B1 Ba3 O7 P1 (space group P63mc) was studied in r²SCAN, where its Δa/a (%) per 1% ΔV/V equals 0.33 and its per cent change in c-axis length for a unit-cell volume change of 1 per cent equals 0.35.
Mg3 Mo1 O6 (space group R-3) was studied in r²SCAN, where its Δa/a (%) per 1% ΔV/V equals 0.30 and its per cent change in c-axis length for a unit-cell volume change of 1 per cent equals 0.41.
Within r²SCAN, La3TiAs5 (space group P63/mcm) (remark: In frozen waves, with the same functional and other k-points, the mode nearest to the one at 42i cm⁻¹ lies at 66i, so that frequency is doubtful; In frozen waves, with the same functional and other k-points, the mode nearest to the one at 71 cm⁻¹ lies at 82, so that frequency is doubtful) is found to have a Δa/a (%) per 1% ΔV/V of 0.32 and a per cent change in c-axis length for a unit-cell volume change of 1 per cent of 0.37.
Within r²SCAN, Aurivillius-phase SrBi2Ta2O9 (space group Cmc21) is found to have a Δa/a (%) per 1% ΔV/V of 0.53, a relative change in lattice constant b (%) for a volume expansion of 1% of 0.17 and a per cent change in c-axis length for a unit-cell volume change of 1 per cent of 0.29.
D024 TiPt3 (space group P63/mmc) was studied in r²SCAN, where its Δa/a (%) per 1% ΔV/V equals 0.34 and its per cent change in c-axis length for a unit-cell volume change of 1 per cent equals 0.33.
Within r²SCAN, Co2 Dy1 Si2 (space group I4/mmm) is found to have a Δa/a (%) per 1% ΔV/V of 0.31 and a per cent change in c-axis length for a unit-cell volume change of 1 per cent of 0.38.
S2 Se4 V2 W1 (space group P3m1) was studied in r2SCAN+rVV10, where its Δa/a (%) per 1% ΔV/V equals 0.11 and its per cent change in c-axis length for a unit-cell volume change of 1 per cent equals 0.77.
Within r²SCAN, Ce1 Cu1 Si1 (space group P63/mmc) is found to have a Δa/a (%) per 1% ΔV/V of 0.29 and a per cent change in c-axis length for a unit-cell volume change of 1 per cent of 0.42.
3R-AgNiO2 (space group R-3m) was studied in r2SCAN+U, where its Δa/a (%) per 1% ΔV/V equals 0.43 and its per cent change in c-axis length for a unit-cell volume change of 1 per cent equals 0.14.
Eu1 O6 Rh1 Sr3 (space group R-3c) was studied in r²SCAN, where its Δa/a (%) per 1% ΔV/V equals 0.38 and its per cent change in c-axis length for a unit-cell volume change of 1 per cent equals 0.23.
Within r²SCAN, Al4 As4 Cd1 S1 (space group R3m) is found to have a Δa/a (%) per 1% ΔV/V of 0.34 and a per cent change in c-axis length for a unit-cell volume change of 1 per cent of 0.31.
Within r²SCAN, La7 Ni3 (space group P63mc) is found to have a Δa/a (%) per 1% ΔV/V of 0.31 and a per cent change in c-axis length for a unit-cell volume change of 1 per cent of 0.39.
Eu1 Ge3 Pt1 (space group I4mm) was studied in r²SCAN, where its Δa/a (%) per 1% ΔV/V equals 0.35 and its per cent change in c-axis length for a unit-cell volume change of 1 per cent equals 0.30.
Within r²SCAN, Ge2 Lu2 O7 (space group C2/m) is found to have a Δa/a (%) per 1% ΔV/V of 0.20, a relative change in lattice constant b (%) for a volume expansion of 1% of 0.51 and a per cent change in c-axis length for a unit-cell volume change of 1 per cent of 0.34.
cinnabar-type HgSe was studied in r2SCAN+rVV10, where its Δa/a (%) per 1% ΔV/V equals 0.42 and its per cent change in c-axis length for a unit-cell volume change of 1 per cent equals 0.17.
Within r2SCAN+rVV10, Mg3Sb2 (space group P-3m1) is found to have a Δa/a (%) per 1% ΔV/V of 0.31 and a per cent change in c-axis length for a unit-cell volume change of 1 per cent of 0.37.
Within r²SCAN, Mg1 Pd2 (space group Pnma) is found to have a Δa/a (%) per 1% ΔV/V of 0.36, a relative change in lattice constant b (%) for a volume expansion of 1% of 0.25 and a per cent change in c-axis length for a unit-cell volume change of 1 per cent of 0.39.
Within r²SCAN, Ag2 O8 Sr5 (space group I4/mmm) is found to have a Δa/a (%) per 1% ΔV/V of 0.30 and a per cent change in c-axis length for a unit-cell volume change of 1 per cent of 0.39.
Within r²SCAN, eta-AuSn4 (space group Ccce) is found to have a Δa/a (%) per 1% ΔV/V of 0.32, a relative change in lattice constant b (%) for a volume expansion of 1% of 0.34 and a per cent change in c-axis length for a unit-cell volume change of 1 per cent of 0.34.
Within r²SCAN, Ca1 Ge1 Ni1 (space group P4/nmm) is found to have a Δa/a (%) per 1% ΔV/V of 0.28 and a per cent change in c-axis length for a unit-cell volume change of 1 per cent of 0.44.
Within r²SCAN, Cu2 La1 O4 (space group I41/a) is found to have a Δa/a (%) per 1% ΔV/V of 0.43 and a per cent change in c-axis length for a unit-cell volume change of 1 per cent of 0.14.
wolframite-type MgMoO4 (space group P2/c) was studied in r²SCAN, where its Δa/a (%) per 1% ΔV/V equals 0.33, its relative change in lattice constant b (%) for a volume expansion of 1% equals 0.42 and its per cent change in c-axis length for a unit-cell volume change of 1 per cent equals 0.25.
Within r²SCAN, Ti2ON (space group P4/mmm) is found to have a Δa/a (%) per 1% ΔV/V of 0.33 and a per cent change in c-axis length for a unit-cell volume change of 1 per cent of 0.35.
C1 Hf2 N4 (space group P-3m1) was studied in r²SCAN, where its Δa/a (%) per 1% ΔV/V equals 0.37 and its per cent change in c-axis length for a unit-cell volume change of 1 per cent equals 0.26.